The reaction Si-O + HCl → Si-Cl + H-O of one molecule with one Si-O bond in a-SiO2 (for cleavage of one 1.63 Å bond selected for a low transition-state energy, where the attacked Si has 4 O neighbors and the departing O has 2 Si neighbors, with an Si–O–Si angle of 122°) was studied in PBE0-D3(BJ) on r2SCAN+rVV10 geometries (remark: barely checked against measurements; a learned potential made the glass; probably about 0.2 eV too low, to judge by coupled cluster on molecules; the highest of 2 saddles), where its transition-state energy relative to the gas-phase molecule and pristine glass equals 0.76 eV and its activation energy relative to the molecule's lowest-energy state next to the bond equals 1.21 eV.
Within B3LYP-D4/C-PCM, the third transition state in the aqueous cleavage of the Si-Si bond of SiH(OH)-SiH2 in the ring SiH(OH)(SiH2)4 (a cluster model of amorphous silicon) by HF2⁻ (3 further explicit waters, etchant at 1 mol/L, associative path; at this point: 2 H transfers) is found to have a silicon–silicon separation along the bond to the leaving group of 4.132 Å and an abs(ν_imag) of 890 cm⁻¹.
Within r2SCAN+rVV10//rev-vdW-DF2, the surface reaction RhCl_ad → Rh_ad + Cl_ad on O/Rh(211) (O precoverage 7.5 atoms nm⁻²) (supercell area of 1.07 nm²) (remark: the same calculation in rev-vdW-DF2 missed its lab check on clean surfaces' barriers; the barrier may be far too high, as the path may not begin at the reactant's lowest pose; the surface itself rearranges; the layer rearranges into a higher form than its reference, and a lower one may exist; the slab's lower magnetic state isn't used) is found to have an Ea,rev (from separately adsorbed products) of 0.49 eV and a transition-state energy relative to that on the clean surface, both referenced to the gas phase of 1.26 eV.
Within HSE06 ΔSCF on r2SCAN geometries, Ti on Si's site next to interstitial H in β-Si3N4 (P63/m) (charge -1, atom: Ti with 1 H at 1.73 Å and 4 N at 1.91 to 1.99 Å, part of the defect) (remark: such values missed their lab check, which had only other elements) is found to have a Ti 2p BE shift referenced to the titanium-on-silicon defect with charge 0 of -1.16 eV.